Computed values

## an antiparallel bilayer of WS2 on MoS2 midway between AbA BaB and AbA CbC stacking, sites lettered from the bottom, anions in capitals, strained to a common lattice, doped by two symmetric gates, carriers at 300 K, atoms held fixed
rev-vdW-DF2 results
remark: not checked against measurements
electronic free energy relative to AbA BaB stacking with 3×10¹³ electrons per cm²: 21.91 meV per unit cell